Calculated properties

amorphous InGaZnO4 of low density (5.24 g/cm³), O atom (neighbours Ga at 1.86 Å (which has 4 O), Ga at 1.86 Å (4 O), In at 2.17 Å (5 O)), defect-free, quenched sample 3; LAK ΔSCF on r2SCAN geometries (remark: not checked against measurements; a learned potential made the glass); XPS chemical shift ΔE_b of the O 1s level relative to its mean in the defect-free film: 0.08 eV